Calculated properties

We ran Stillinger-Weber (force field) on orthorhombic Cd₂S₂SeTeZn₂ (Aem2, #39) and found that its B0 is 67 GPa.
We ran r²SCAN on Rh2Cu7 (Fmmm) and found that its B0 is 184 GPa.
We ran PET-OMat-S (machine-learned potential) on tetragonal Li₂PbS₂Se₂Sn (P4̄2₁m, #113) and found that its B0 is 27 GPa.
We ran PET-OMat-S (machine-learned potential) on CuPbH6 (R-3m) and found that its B0 is 36 GPa.